compound & space group & method & calculated minimum direct band gap [eV] \\
\hline
ordered In0.5Ga0.5F2 & C2/m & r2SCAN meta-GGA & 2.99 \\
PuRb2Cs3F9 & P-3m1 & HSE06 hybrid DFT & 3.95 \\